{"compound": "N2O on θ = 0.25 ML O (fcc hollows, 2×2) on Ir(111)", "system": "not dissociated, surface concentration 0.98E14 cm-2", "method": "r2SCAN+rVV10", "remark": "at best metastable, as a reacted form is lower in r2SCAN+rVV10", "shortest N-Ir bond length between adsorbate and surface [Å]": 2.00, "largest adsorption-induced change in N-O bond length [Å]": -0.001, "largest change in d(N–N) from the free to the adsorbed molecule [Å]": 0.000}